Computed values

With PBEsol ΔSCF on r2SCAN+rVV10 geometries, we obtain for a surface Si atom (bonded to 3 N, and to C of the adsorbate; 0.2 Å below the adsorbate-free surface's top heavy atom) beside reacted HfCp(NMe2)3 (split into C11H22HfN3 (on N and Si) and H (on N)) on bare β-Si3N4 (0001) surface (θ = 0.67 nm⁻²) (remark: its lab check passed, but had no case like this; the surface is metastable, as it has a lower form; other products may be lower) a Si 2p3/2 BE (vs. E_vac of the adsorbate-free surface, one-point calibration to experiment) of 106.03 eV and a ΔE_B(Si 2p3/2) relative to the substrate line of -0.69 eV.
Calculations on a surface Si atom (bonded to F and 2 Si, and to F of the adsorbate; 1.5 Å below the adsorbate-free surface's top heavy atom; one of 2 alike) beside reacted SF6 (split into F4S (with no bond to the surface) and 2 × F (on Si)) on fluorine-passivated Si(100)-2×1 surface with a single F on every dimer atom (θ = 0.85 nm⁻²) with r2SCAN ΔSCF on r2SCAN+rVV10 geometries (remark: its lab check passed, but had no case like this; other products may be lower) yield a Si 2p3/2 BE (vs. E_vac of the adsorbate-free surface, one-point calibration to experiment) of 107.77 eV, a ΔE_B(Si 2p3/2) relative to the substrate line of 2.23 eV, a Si 2p3/2 initial-state shift vs. the substrate line of 1.29 eV and a final-state contribution to the Si 2p3/2 core-level shift relative to the substrate peak of 0.94 eV.